{"formula": "Ge₄S₇O", "sg": "P1", "xc": "DFT-LDA", "electron effective mass m* [m₀]": 0.76}
{"formula": "ordered In₀.₂Al₀.₈P", "sg": "I-4m2", "xc": "r²SCAN", "remark": "doubtful", "electron effective mass m* [m₀]": 0.38}
{"formula": "CsKNaSb", "sg": "P-3m1", "xc": "r²SCAN", "electron effective mass m* [m₀]": 0.18}
{"formula": "K₅LiO₂Po", "sg": "P4/mmm", "xc": "LMBJ", "electron effective mass m* [m₀]": 0.49}
{"formula": "LaAuOS", "sg": "Cmme", "xc": "WC", "electron effective mass m* [m₀]": 0.36}
{"formula": "Cs₂HgPo₂", "sg": "C2/m", "xc": "GGA-PBEsol", "electron effective mass m* [m₀]": 0.26}
{"formula": "HfSn₂S₅Se", "sg": "Cm", "xc": "r²SCAN", "electron effective mass m* [m₀]": 0.82}
{"formula": "Li₄GaBr₅", "sg": "I4/m", "xc": "r²SCAN", "electron effective mass m* [m₀]": 0.39}
{"formula": "ordered MgS₀.₂₅Se₀.₅Te₀.₂₅", "sg": "P-4m2", "xc": "DFT-LDA", "electron effective mass m* [m₀]": 0.20}
{"formula": "Cs₂SrMgBr₆", "sg": "Fm-3m", "xc": "MS0", "electron effective mass m* [m₀]": 0.33}
{"formula": "SrHe₂TiF₆", "sg": "Fm-3m", "xc": "DFT-LDA", "remark": "doubtful", "electron effective mass m* [m₀]": 3.89}
{"formula": "NiNb₂O₆", "sg": "C2/m", "xc": "WC", "remark": "doubtful", "electron effective mass m* [m₀]": 5.46}
{"formula": "RbTlPb₂Cl₆", "sg": "R3", "xc": "TASK", "electron effective mass m* [m₀]": 0.89}
{"formula": "ordered InP₀.₇₅Sb₀.₂₅", "sg": "P-43m", "xc": "TASK", "electron effective mass m* [m₀]": 0.09}
{"formula": "ZnHg3Se2Te2", "sg": "Cmm2", "xc": "HSE", "electron effective mass m* [m₀]": 0.03}
{"formula": "CsNaCdO₂", "sg": "C2/m", "xc": "r²SCAN", "electron effective mass m* [m₀]": 0.32}
{"formula": "GaZrCN", "sg": "R3m", "xc": "DFT-LDA", "remark": "doubtful", "electron effective mass m* [m₀]": 0.73}
{"formula": "Cu₂HgSnTeSe₃", "sg": "Cm", "xc": "HSE", "electron effective mass m* [m₀]": 0.05}
{"formula": "RbLuRuH₆", "sg": "F-43m", "xc": "GGA-PBEsol", "electron effective mass m* [m₀]": 0.75}
{"formula": "Cu2ScAlS4", "sg": "I-42m", "xc": "HSE", "electron effective mass m* [m₀]": 1.13}
{"formula": "KSnBr₃", "sg": "R3c", "xc": "GGA-PBEsol", "electron effective mass m* [m₀]": 0.42}
{"formula": "La2SeO5", "sg": "Aem2", "xc": "r²SCAN+D3(BJ)", "remark": "doubtful", "electron effective mass m* [m₀]": 2.90}
{"formula": "YAgGe₂S₄", "sg": "P2/m", "xc": "r²SCAN", "remark": "doubtful", "electron effective mass m* [m₀]": 0.66}
{"formula": "Mg₂HgZn₃S₆", "sg": "P3m1", "xc": "TASK", "electron effective mass m* [m₀]": 0.34}
{"formula": "ordered CdTe₀.₅Se₀.₅", "sg": "P-4m2", "xc": "SCAN", "electron effective mass m* [m₀]": 0.08}
{"formula": "ordered Ba₁.₅Ca₁.₅SrTa₂O₉", "sg": "P-6", "xc": "r²SCAN", "electron effective mass m* [m₀]": 2.27}
{"formula": "BaSrCdSb₂", "sg": "Cm", "xc": "GGA-PBEsol", "electron effective mass m* [m₀]": 0.13}
{"formula": "K2AlGaTe4", "sg": "I-42m", "xc": "r²SCAN", "electron effective mass m* [m₀]": 0.34}
{"formula": "KNa₂Sc₃Se₆", "sg": "Cm", "xc": "GGA-PBEsol", "remark": "doubtful", "electron effective mass m* [m₀]": 0.76}
{"formula": "RhAlBr6", "sg": "C2", "xc": "rVV10", "remark": "doubtful", "electron effective mass m* [m₀]": 1.44}
{"formula": "SrZn₂P₂", "sg": "P-3m1", "case": "at 6 GPa", "xc": "PBEsol+D3(BJ)", "electron effective mass m* [m₀]": 0.33}
{"formula": "KRhO₂", "sg": "P6₃/mmc", "xc": "GGA-PBEsol", "electron effective mass m* [m₀]": 1.25}